| crystal | space group | case | theory | shortest N-Rh distance [Å] | distance of N from the nearest ideal Rh site (a vacated one) [Å] |
|---|---|---|---|---|---|
| Rh | Fm3̄m, cubic | N bound to a monovacancy, N at a site neighboring 5 Rh | DFT-r2SCAN | 1.97 | 1.90 |